PBE+D3(BJ) predicts that WMoSe4 (space group C2/m) has a lattice constant a of 26.14 Å, a b-axis lattice constant of 3.279 Å, a lattice constant c of 5.680 Å, a D_calc of 8.328 g/cm³, a mean distance to the closest neighbouring atom of 2.529 Å and a lattice parameter β (conventional cell) of 102.5 degrees. PBE+D3(BJ) gives a N-on-S substitution (site 4 of 4) in WMo2ReS8 (space group #44) (x_N = 6.25%) a lattice constant a of 3.128 Å, a b-axis lattice constant of 24.09 Å, a lattice constant c of 5.405 Å, a mean dopant–neighbour distance over the 3 closest atoms of 2.036 Å and an atomic volume change ΔΩ/Ω_0 of -1.342 %. LDA gives a Zn-on-Sn substitution in zeta′-Au5Sn (space group #155) (site fraction 1/4) a lattice constant a of 4.988 Å, a lattice constant c of 14.36 Å, a mean dopant–neighbour distance over the 12 closest atoms of 2.843 Å and an atomic volume change ΔΩ/Ω_0 of -1.707 %. r2SCAN predicts that a Te-on-I substitution in CsBa2PI2 (space group #187) (site fraction 1/8) has a lattice constant a of 4.731 Å, a lattice constant c of 13.78 Å, a mean dopant–neighbour distance over the 6 closest atoms of 3.607 Å and an atomic volume change ΔΩ/Ω_0 of 0.014 %. PBE gives Na5AuO2S (space group #123) a lattice constant a of 4.588 Å and a lattice constant c of 8.597 Å. PBE gives a Pb-on-Si substitution in ordered Sn0.5Si0.5C (space group #160) (site fraction 1/7) a lattice constant a of 3.392 Å, a lattice constant c of 16.67 Å, a mean dopant–neighbour distance over the 4 closest atoms of 2.298 Å and an atomic volume change ΔΩ/Ω_0 of 3.634 %. r2SCAN predicts that a Zr-on-Ba substitution in BaN2 (space group #15) (x_Zr = 12.5%) has a lattice constant a of 7.066 Å, a b-axis lattice constant of 4.426 Å, a lattice constant c of 7.028 Å, a mean dopant–neighbour distance over the 10 closest atoms of 2.722 Å and an atomic volume change ΔΩ/Ω_0 of -3.672 %. rev-vdW-DF2 gives Sb substituting for Se in Pt2S2SeTe (space group P3m1) (1 in 4) a lattice constant a of 3.791 Å, a lattice constant c of 9.715 Å, a mean dopant–neighbour distance over the 3 closest atoms of 2.675 Å and an atomic volume change ΔΩ/Ω_0 of 0.693 %. r2SCAN gives a N-on-O substitution in Mg2ZrO4 (space group #122) (x_N = 12.5%) a lattice constant a of 7.327 Å, a lattice constant c of 7.245 Å, a mean dopant–neighbour distance over the 3 closest atoms of 2.055 Å and an atomic volume change ΔΩ/Ω_0 of 2.500 %. r2SCAN predicts that rutile-type CaBr2 has a lattice constant a of 6.814 Å and a lattice constant c of 4.368 Å. PBEsol predicts that MgCd2Te3 (space group #44) has a lattice constant a of 4.584 Å, a b-axis lattice constant of 13.74 Å and a lattice constant c of 6.463 Å. PBEsol predicts that an Au-on-Cu substitution in MgCuAl2 (space group #63) (site fraction 1/8) has a lattice constant a of 3.979 Å, a b-axis lattice constant of 9.271 Å, a lattice constant c of 7.112 Å, a mean dopant–neighbour distance over the 9 closest atoms of 2.667 Å and an atomic volume change ΔΩ/Ω_0 of 1.296 %. r2SCAN gives Sn substituting for Ga (site 2 of 3) in InGaN2 (space group Cm) (1 in 9) a lattice constant a of 12.56 Å, a b-axis lattice constant of 3.373 Å, a lattice constant c of 8.012 Å, a mean dopant–neighbour distance over the 4 closest atoms of 2.101 Å and an atomic volume change ΔΩ/Ω_0 of 2.276 %. PBE+D3(BJ) gives ordered MoS1.5Se0.5 (space group #8) a lattice constant a of 25.14 Å, a b-axis lattice constant of 3.180 Å, a lattice constant c of 5.503 Å, a D_calc of 5.679 g/cm³, a mean distance to the closest neighbouring atom of 2.419 Å and a lattice parameter β (conventional cell) of 102.6 degrees. PBEsol predicts that Bi substituting for Se in trigonal Se (space group P3221) (1 in 27) has a lattice constant a of 4.068 Å, a lattice constant c of 5.162 Å, a mean dopant–neighbour distance over the 2 closest atoms of 2.748 Å and an atomic volume change ΔΩ/Ω_0 of 2.449 %. PBE gives a Cl-on-O substitution (next to 4 Mg and 2 Zn) in ordered Mg0.8Zn0.2O (space group #12) (site fraction 1/15) a lattice constant a of 10.24 Å, a b-axis lattice constant of 3.074 Å, a lattice constant c of 7.608 Å, a mean dopant–neighbour distance over the 6 closest atoms of 2.426 Å and an atomic volume change ΔΩ/Ω_0 of 7.340 %. PBEsol gives a Sb-on-Sn substitution in a sheet of ZrSnSe4 (site fraction 1/6) a lattice constant a of 3.719 Å, a b-axis lattice constant of 6.694 Å, a height difference Δz between the highest and lowest atoms of 3.340 Å, a mean dopant–neighbour distance over the 6 closest atoms of 2.738 Å and a ΔA_atom/A_atom of 0.238 %. PBE predicts that TaNbAsP (space group #44) has a lattice constant a of 3.389 Å, a b-axis lattice constant of 3.418 Å, a lattice constant c of 11.61 Å, a D_calc of 9.380 g/cm³, a mean distance to the closest neighbouring atom of 2.563 Å and a smallest interatomic separation of 2.532 Å. PBE predicts that a Ta-on-W substitution in WAl12 (space group #204) (site fraction 1/4) has a lattice constant a of 7.610 Å, a mean dopant–neighbour distance over the 12 closest atoms of 2.761 Å and an atomic volume change ΔΩ/Ω_0 of 0.716 %. r2SCAN predicts that an O-on-S substitution in ThSiS (space group #139) (site fraction 1/10) has a lattice constant a of 3.866 Å, a lattice constant c of 17.30 Å, a mean dopant–neighbour distance over the 5 closest atoms of 2.813 Å and an atomic volume change ΔΩ/Ω_0 of -1.893 %. r2SCAN predicts that a Sn-on-As substitution (next to 4 Al) in InAlAsSb (space group #156) (x_Sn = 11.1%) has a lattice constant a of 4.344 Å, a lattice constant c of 21.43 Å, a mean dopant–neighbour distance over the 4 closest atoms of 2.684 Å and an atomic volume change ΔΩ/Ω_0 of 1.030 %. PBE predicts that a N-on-O substitution in BiGaO3 (space group #161) (x_N = 16.7%) has a lattice constant a of 5.579 Å, a lattice constant c of 14.21 Å, a mean dopant–neighbour distance over the 3 closest atoms of 2.110 Å and an atomic volume change ΔΩ/Ω_0 of 1.596 %. PBEsol predicts that Sn4Ge3Si5 (space group #8) has a lattice constant a of 10.15 Å, a b-axis lattice constant of 4.134 Å and a lattice constant c of 16.04 Å. r2SCAN+D3(BJ) gives ZrTiP2Cl2 (space group Pm) a lattice constant a of 5.981 Å, a b-axis lattice constant of 3.576 Å, a lattice constant c of 6.192 Å, a D_calc of 3.409 g/cm³, a mean distance to the closest neighbouring atom of 2.479 Å and a lattice parameter β (conventional cell) of 90.03 degrees.